DFT results

encounter complex for gas-phase conversion of WH<sub>2</sub>(O)F<sub>2</sub> and SiH<sub>4</sub> into WH<sub>3</sub>(O)F and SiH<sub>3</sub>F by ligand exchange, singlet state by ωB97X-D3(BJ) => ΔS with respect to the free reactants at 298 K and 1 bar -118.3 J/(mol K), Hirshfeld partial charge summed over the first reactant's atoms -0.06 e
reactant complex of the gas-phase abstraction Ru(EtCp)2 + F → Ru(cyclo[C(CH2CH2)CHCHCHCH])(EtCp) + HF, multiplicity = 2 by ωB97X-D3(BJ) => ΔS with respect to the free reactants at 298 K and 1 bar -110.5 J/(mol K), internuclear distance R(Ru–F) of the additional bond between the two reactant fragments 2.31 Å, Ru–F Mayer BO (additional inter-reactant bond) 0.43, Hirshfeld partial charge summed over the first reactant's atoms 0.41 e, N<sub>α</sub> − N<sub>β</sub> on the first reactant fragment 0.78
product complex of the gas-phase ligand exchange Ni(acac)2 + Al(CH3)2Cl → Ni(acac)Cl + Al(acac)(CH3)2, triplet; acac: acetylacetonate by ωB97X-D3(BJ) (remark: a ground state's spin is unsure) => ΔS with respect to the free reactants at 298 K and 1 bar -209.6 J/(mol K)
exit-channel complex of the gas-phase Al(CH<sub>3</sub>)<sub>2</sub>Cl + BBr<sub>3</sub> → Al(CH<sub>3</sub>)BrCl + BBr<sub>2</sub>CH<sub>3</sub> ligand exchange, singlet state by ωB97X-D3(BJ) => ΔS with respect to the free reactants at 298 K and 1 bar -184.3 J/(mol K), internuclear distance R(Al–Br) of the additional bond between the two reactant fragments 2.42 Å, Al–Br Mayer BO (additional inter-reactant bond) 0.70, internuclear distance R(H–B) of the additional bond between the two reactant fragments 2.23 Å, H–B Mayer BO (additional inter-reactant bond) 0.13, Hirshfeld partial charge summed over the first reactant's atoms -0.03 e
exit-channel complex of the gas-phase WH<sub>2</sub>F<sub>4</sub> + BH<sub>3</sub> → WH<sub>3</sub>F<sub>3</sub> + BH<sub>2</sub>F ligand exchange, singlet state by ωB97X-D3(BJ) => ΔS with respect to the free reactants at 298 K and 1 bar -150.9 J/(mol K), internuclear distance R(F–B) of the additional bond between the two reactant fragments 1.53 Å, F–B Mayer BO (additional inter-reactant bond) 0.66, Hirshfeld partial charge summed over the first reactant's atoms 0.10 e
the reactant complex of the gas-phase oxidative addition Ru(CO)3 + SiHCl3 → RuH(SiCl3)(CO)3, singlet by ωB97X-D3(BJ) (ωB97X-V for some structures) => ΔS with respect to the free reactants at 298 K and 1 bar -166.2 J/(mol K)
reactant-complex minimum on the gas-phase potential energy surface for the protolysis Ga(CH<sub>3</sub>)<sub>3</sub> + CH<sub>3</sub>CH(CH<sub>3</sub>)OH → Ga(CH<sub>3</sub>CH(CH<sub>3</sub>)O)(CH<sub>3</sub>)<sub>2</sub> + CH<sub>4</sub>, singlet state by ωB97X-D3(BJ) => ΔS with respect to the free reactants at 298 K and 1 bar -166.9 J/(mol K), Hirshfeld partial charge summed over the first reactant's atoms -0.23 e
intermediate of the gas-phase ligand exchange Ir(hfac)(CO)2 + AlCl3 → IrCl(CO)2 + Al(hfac)Cl2, singlet, with both the old and the new bonds; hfac: hexafluoroacetylacetonate by ωB97X-D3(BJ) => ΔS with respect to the free reactants at 298 K and 1 bar -173.2 J/(mol K), Hirshfeld partial charge summed over the first reactant's atoms 0.12 e
intermediate of the gas-phase ligand exchange Ru(acac)2(CO)2 + Al(CH3)2Cl → Ru(acac)Cl(CO)2 + Al(acac)(CH3)2, singlet, with both the old and the new bonds; acac: acetylacetonate by ωB97X-D3(BJ) => ΔS with respect to the free reactants at 298 K and 1 bar -198.0 J/(mol K), Hirshfeld partial charge summed over the first reactant's atoms 0.18 e
pre-reaction complex for the gas-phase abstraction reaction WOF<sub>4</sub> + SiH<sub>3</sub> → WOF<sub>3</sub> + SiH<sub>3</sub>F, multiplicity = 2 by ωB97X-D3(BJ) => ΔS with respect to the free reactants at 298 K and 1 bar -127.6 J/(mol K), internuclear distance R(W–Si) of the additional bond between the two reactant fragments 3.13 Å, W–Si Mayer BO (additional inter-reactant bond) 0.21, Hirshfeld partial charge summed over the first reactant's atoms -0.14 e, N<sub>α</sub> − N<sub>β</sub> on the first reactant fragment 0.27
exit-channel complex of the gas-phase ReCl<sub>5</sub> + SiH(CH<sub>3</sub>)<sub>3</sub> → ReHCl<sub>4</sub> + SiCl(CH<sub>3</sub>)<sub>3</sub> ligand exchange, spin multiplicity 3 by ωB97X-D3(BJ) (ωB97X-V for some structures) => ΔS with respect to the free reactants at 298 K and 1 bar -144.6 J/(mol K)
reactant complex of the gas-phase oxidative addition Ir(Me-amd)(CO) + CH3CH2I → Ir(Me-amd)(C2H5)I(CO), singlet; Me-amd: N,N'-dimethylacetamidinate by ωB97X-D3(BJ) => ΔS with respect to the free reactants at 298 K and 1 bar -181.6 J/(mol K), Hirshfeld partial charge summed over the first reactant's atoms -0.24 e